{"compound": "melt-quenched amorphous InGaZnO4 (quench rate 270 K/ps)", "system": "O atom (bonded to 1 In, 1 Ga and 1 Zn; 2.66 Å from the defect) at interstitial H (charge +1; as a hydroxyl; nearest metals Zn at 2.3 Å, In at 2.5 Å, Zn at 2.8 Å, In at 2.9 Å and Zn at 3.1 Å)", "method": "r²SCAN", "remark": "not checked against measurements; a learned potential made the glass; without the cell's charged background, about 0.2 eV higher per unit of positive charge; with the core hole its sign may differ", "initial-state O 1s binding-energy shift (relative to its element's mean in the defect-free film) [eV]": -0.05, "initial-state O 1s binding-energy shift (relative to the same atom without the defect) [eV]": 0.26}